Calculated properties

Within a mean-field microkinetic model on r2SCAN+rVV10//rev-vdW-DF2 (worse than guessing on published processes), [CuI]3 + HCOOH thermal ALD of Cu on an Cu(111) substrate (doses: 10 Pa for 2 s then 100 Pa for 10 s, with 5 s purges) (remark: this model missed its lab check; growth may be false or begin too cold, as the functionals may put it too far downhill; unlimited, CVD-like growth from an endless supply of gas) is found to have a net Cu growth per cycle (400 °C) of 0.34 atoms/nm².